Within PET-OMat-S+D3(BJ) (machine-learned potential), Nb substituting for Zr in ZrPtS4 in P3m1 (1 in 4) is found to have a substitution energy of 1.9 eV.

Within PET-OMat-S (machine-learned potential), a substitutional Sn impurity at the Hf site (SnHf) (next to 4 C and 2 N) in Hf4C3N in No. 221 (on 1 of 16 sublattice sites) is found to have a substitution energy of 6.0 eV.

Within PET-OMat-S (machine-learned potential), As substituting for Ge (site 1 of 6) in SnSiGe2 in P3m1 (1 in 18) is found to have a substitution energy of 0.3 eV.

Within LDA, a substitutional As impurity at the O site (AsO) (6-fold site) in BST50 (BaSrTi2O6) in No. 160 (on 1 of 18 sublattice sites) (remark: doubtful: it includes the strain energy of another functional's geometry) is found to have a substitution energy of 8.2 eV.

Within PBE, Rb substituting for Ca (site 1 of 2) in Ca2ZnGe3H2 in Pm (1 in 8) is found to have a substitution energy of 1.8 eV.

Within PBE, a substitutional Sc impurity at the Zr site (ScZr) in ZrTi3Si4 in No. 6 (ε_biaxial = -2.4%, strain plane (100) in the ordered-cell basis, doping level 1/4) is found to have a substitution energy of 0.3 eV.

Within r²SCAN, I substituting for S in CdZnSSe in P3m1 (1 in 9) is found to have a substitution energy of 1.5 eV.

A substitutional P impurity at the S site (PS) in Mg2Zn2SSe3 in No. 156 (on 1 of 4 sublattice sites) was studied in PBEsol, where its substitution energy equals 3.2 eV.